Simulation summary

| Formula | System | Theory | Remark | Result |
|---|---|---|---|---|
| polar orthorhombic ZrO2 (space group 29) with cation-site Sc at 12.5% and compensating O vacancies on 3.12% of the O sublattice | (001) film, equibiaxial strain +2%, one SQS realization, cell contents Zr28Sc4O62 | r2SCAN+rVV10 | the polar phase is strongly distorted | average effective coordination number of Sc 6.0; mean bond length of scandium atoms 2.143 angstrom; average effective coordination number of Zr 6.4; mean bond length of zirconium atoms 2.148 angstrom; average effective coordination number of O 3.3; mean bond length of oxygen atoms 2.149 angstrom |
| monoclinic (P21/c) Hf0.5Zr0.5O2 with Sc on 12.5% of the cation sites and W on 6.25% of the cation sites | stress-free, one quasi-random Hf13Zr13Sc4W2O64 cell | r2SCAN+rVV10 | - | average effective coordination number of Sc 6.6; mean bond length of scandium atoms 2.148 angstrom; average effective coordination number of Hf 6.7; mean bond length of hafnium atoms 2.124 angstrom; average effective coordination number of Zr 6.6; mean bond length of zirconium atoms 2.134 angstrom |